Task: estimate the PET-MAD-S 1.6 (machine-learned potential) result for NbMoRuC [P-6m2].
Answer: C44 64.31 GPa, isotropic Poisson ratio (VRH) 0.324, isotropic aggregate VP 6.487 km/s, transverse wave speed cT in a polycrystalline solid 3.309 km/s and ΘD (elastic) 466.3 K

Q: What does LDA give for intermetallic RhAuCu2 [P4/mmm]?
A: The C44 is 117.8 GPa.

Task: estimate the PET-OMat-S (machine-learned potential) result for tantalum chromium aluminum carbide (TaCrAlC) [P-6m2].
Answer: C44 122.3 GPa, isotropic Poisson ratio (VRH) 0.226, isotropic aggregate VP 5.889 km/s, transverse wave speed cT in a polycrystalline solid 3.504 km/s and ΘD (elastic) 490.5 K

Task: estimate the PET-OMat-S (machine-learned potential) result for MoNi2 [P6/mmm].
Answer: C44 48.34 GPa, isotropic Poisson ratio (VRH) 0.335, isotropic aggregate VP 5.965 km/s, transverse wave speed cT in a polycrystalline solid 2.971 km/s and ΘD (elastic) 430.1 K

Q: What does PET-OMat-S (machine-learned potential) give for intermetallic Sc4NbCo5 [P4/mmm]?
A: The C44 is 54.25 GPa, the isotropic Poisson ratio (VRH) is 0.300, the isotropic aggregate VP is 5.521 km/s, the transverse wave speed cT in a polycrystalline solid is 2.948 km/s and the ΘD (elastic) is 395.7 K.

Q: What does PET-OMAD-S (machine-learned potential) give for potassium sodium cadmium antimonide (KNaCd2Sb2) [P-3m1]?
A: The C44 is 11.33 GPa, the isotropic Poisson ratio (VRH) is 0.263, the isotropic aggregate VP is 2.830 km/s, the transverse wave speed cT in a polycrystalline solid is 1.606 km/s and the ΘD (elastic) is 173.0 K.

Task: estimate the r²SCAN result for C15b HfNi5.
Answer: C44 110.0 GPa, largest single-site spin moment (m_max) 0.614 μB, isotropic Poisson ratio (VRH) 0.287, isotropic aggregate VP 5.609 km/s, transverse wave speed cT in a polycrystalline solid 3.067 km/s and ΘD (elastic) 443.7 K

Q: What does PET-OMat-S (machine-learned potential) give for manganese gallium germanide (MnGaGe) [P4/nmm]?
A: The C44 is 62.35 GPa, the isotropic Poisson ratio (VRH) is 0.285, the isotropic aggregate VP is 4.917 km/s, the transverse wave speed cT in a polycrystalline solid is 2.695 km/s and the ΘD (elastic) is 361.5 K.

Q: What does PET-OMat-S (machine-learned potential) give for intermetallic BaSr2In3 [P4/mmm] (remark: doubtful: it relaxed to a cell whose proportions differ from the given one's by over 8%)?
A: The C44 is 24.37 GPa and the isotropic Poisson ratio (VRH) is 0.292.

Task: estimate the EAM (force field) result for CoCu2Al4 [R-3m] (remark: doubtful: it relaxed to a cell whose proportions differ from the given one's by over 8%).
Answer: C44 32.87 GPa, isotropic Poisson ratio (VRH) 0.336, isotropic aggregate VP 5.473 km/s, transverse wave speed cT in a polycrystalline solid 2.724 km/s and ΘD (elastic) 372.9 K

Task: estimate the MACE-MPA-0 (machine-learned potential) result for tantalum niobium nitride (Ta3Nb4N7) [P3m1].
Answer: C44 126.1 GPa and isotropic Poisson ratio (VRH) 0.312

Q: What does PET-MAD-S 1.6 (machine-learned potential) give for scandium indium gallium nitride (Sc3In2Ga2N7) [R3m]?
A: The C44 is 91.58 GPa and the isotropic Poisson ratio (VRH) is 0.292.

Task: estimate the EAM (force field) result for intermetallic Pd6Al [R-3].
Answer: C44 38.24 GPa, ω_max(Γ) of the simulation cell 275.6 cm-1, isotropic Poisson ratio (VRH) 0.377, isotropic aggregate VP 4.607 km/s, transverse wave speed cT in a polycrystalline solid 2.047 km/s and ΘD (elastic) 279.1 K

Q: What does MACE-MPA-0 (machine-learned potential) give for intermetallic TiRh3In2 [P4/mmm]?
A: The C44 is 63.09 GPa, the isotropic Poisson ratio (VRH) is 0.374, the isotropic aggregate VP is 4.297 km/s, the transverse wave speed cT in a polycrystalline solid is 1.930 km/s and the ΘD (elastic) is 255.3 K.

Q: What does MACE-MPA-0 (machine-learned potential) give for Sn2AsTe [R-3m]?
A: The C44 is 33.96 GPa, the isotropic Poisson ratio (VRH) is 0.288, the isotropic aggregate VP is 3.508 km/s, the transverse wave speed cT in a polycrystalline solid is 1.914 km/s and the ΘD (elastic) is 209.4 K.

Q: What does MACE-MPA-0 (machine-learned potential) give for hafnium gallium nitride (Hf3GaN2) [P63/mmc]?
A: The C44 is 110.1 GPa and the isotropic Poisson ratio (VRH) is 0.268.